Simulation summary

According to optB88-vdW on rev-vdW-DF2 geometries, an ordered monolayer of the aminosilane C22H49NSi (O-H* + R-SiMe2(NMe2) → O-SiMe2R* + HNMe2, R = octadecyl) on hydroxylated α-Al2O3(1-102) with 4.1 terminal and 4.1 bridging OH per nm² (packing density 2.74 molecules/nm², 2 per supercell) (remark: not checked against measurements) has a per-molecule reaction energy ΔEr (from the uncoated surface and gaseous reactant, ΔEr < 0 favorable) of -2.81 eV.
At the rev-vdW-DF2 level, an ordered monolayer of the alcohol C18H38O (R-OH → RO* + H*, R = octadecyl, H* on a surface anion) on wurtzite ZnO, clean (10-10) surface (packing density 3.98 molecules/nm², 2 per supercell) (remark: not checked against measurements; protons moved, so the layer isn't quite the equation's product) shows a per-molecule reaction energy ΔEr (from the uncoated surface and gaseous reactant, ΔEr < 0 favorable) of -2.82 eV and a reaction energy per unit area relative to the uncoated surface and gas-phase molecules (negative = favorable) of -11.2 eV/nm².
According to BEEF-vdW on rev-vdW-DF2 geometries, an ordered monolayer of the amine C6H7N (R-NH2 → RNH2*, R = phenyl) on bare monoclinic ZrO2(-111) (4.51 molecules per nm², 2 per cell) (remark: not checked against measurements) has a per-molecule reaction energy ΔEr (from the uncoated surface and gaseous reactant, ΔEr < 0 favorable) of -0.77 eV.
At the BEEF-vdW on rev-vdW-DF2 geometries level, an ordered monolayer of the carboxylic acid C13H23F3O2 (R-COOH → RCOO* + ½ H2, R = 12,12,12-trifluorododecyl) on bare Ag(111) substrate (packing density 3.47 molecules/nm², 1 per supercell) (remark: not checked against measurements) shows a per-molecule reaction energy ΔEr (from the uncoated surface and gaseous reactant, ΔEr < 0 favorable) of -0.91 eV and a work function Φ of the uncoated substrate of 4.68 eV.
At the optB88-vdW on rev-vdW-DF2 geometries level, an ordered monolayer of the aminosilane C16H37NSi (O-H* + R-SiMe2(NMe2) → O-SiMe2R* + HNMe2, R = dodecyl) on hydroxylated rutile SnO2(110), with 4.7 terminal OH and 4.7 bridging OH per nm² (packing density 3.11 molecules/nm², 2 per supercell) (remark: not checked against measurements; sensitive to the slab's thickness) shows a per-molecule reaction energy ΔEr (from the uncoated surface and gaseous reactant, ΔEr < 0 favorable) of -1.63 eV.
According to optB88-vdW on rev-vdW-DF2 geometries, an ordered monolayer of the carboxylic acid C13H23F3O2 (R-COOH → RCOO* + H*, R = 12,12,12-trifluorododecyl, H* on a surface anion) on unmodified GaN (10-10) surface (packing density 2.43 molecules/nm², 2 per supercell) (remark: not checked against measurements) has a per-molecule reaction energy ΔEr (from the uncoated surface and gaseous reactant, ΔEr < 0 favorable) of -4.83 eV.
According to BEEF-vdW on rev-vdW-DF2 geometries, an ordered monolayer of the thiol C6H6S (R-SH → RS* + H*, R = phenyl, H* on a surface anion) on pristine (101) face of TiO2 in the anatase structure (packing density 5.17 molecules/nm², 2 per supercell) (remark: not checked against measurements; not every molecule is bonded to the surface; protons moved, so the layer isn't quite the equation's product) has a per-molecule reaction energy ΔEr (from the uncoated surface and gaseous reactant, ΔEr < 0 favorable) of -0.27 eV.